At the PBE0 level, CdZnTiSe4 in I-4 shows a calculated smallest direct gap of 3.204 eV.

According to DFT-r2SCAN, NpCu4Al8 in No. 139 (biaxially strained by +4.5% in the (001) plane) has a volume of 16.0 Å³/atom.

At the DFT-PBEsol level, FeIr3Ga4 in No. 229 shows an energy of formation of -0.35 eV/atom.

At the DFT-HSE06 level, CoGaB2O6 in No. 148 (ferromagnetic (0001) sheets with alternating magnetization) shows a largest spin moment on one atom of 0.000 μB.

According to PET-OMat-S (machine-learned potential), SrPt2Zn3 in No. 12 has an energy of formation of -0.59 eV/atom.

According to DFT (LDA), CrIn in No. 129 (remark: not the ground state; doubtful) has a density of states within about 0.2 eV of the Fermi level of 0.999 states/eV per atom and a mean Fermi velocity of 3.502 10⁵ m/s.

At the DFT-PBEsol level, Ca2ZnNSb in No. 11 (biaxially strained by +0.5% in the (100) plane) shows an energy relative to the unstrained cell of 0.315 meV/atom and a mean in-plane stress, positive in tension of 0.532 GPa.

At the MACE-MPA-0+D3(BJ) (machine-learned potential) level, ordered HgBe2S1.5Se1.5 in No. 156 shows an energy of formation of -0.60 eV/atom.

According to DFT-r2SCAN, TaPd7 in I4/mmm (+3% biaxial strain in the (110) plane) has a density of states within about 0.2 eV of the Fermi level of 0.433 states/eV per atom and a mean in-plane stress, positive in tension of 9.249 GPa.

According to vdW-DF3-opt2, La2Pd4Pt2In in No. 12 (remark: doubtful: it includes the strain energy of another functional's geometry) has an energy of formation of -0.77 eV/atom.

According to DFT-PBEsol, Ni4Au5 in No. 139 (lattice fixed to that of Pd4Au5) (remark: doubtful) has a spin polarisation near the Fermi level of -64.92 %.

At the DFT-PBEsol level, In2Ga3Al3As8 in P3m1 (P3m1 order with 30% unlike pairs) shows an energy relative to the P3m1 order with 20% unlike pairs of 0.031 meV/atom.